r²SCAN+rVV10 predicts that MoOF4 adsorbed on a full inhibitor layer of butanethiol (bound by BuSH → C4H9* + S* + ½ H2; 2.7 per nm²), less one molecule per cell, on bare W(110) (1.48 nm² cell) has a nearest-neighbour distance from the molecule's O to surface W of 2.06 Å, a nearest-neighbour distance from the molecule's F to surface W of 2.02 Å, a nearest-neighbour distance from the molecule's Mo to surface W of 2.72 Å, a height of the precursor Mo atom above the topmost heavy atom of the undisturbed layer of -2.2 Å and a net charge of the adsorbed molecule by Bader charge analysis of -2.23 e.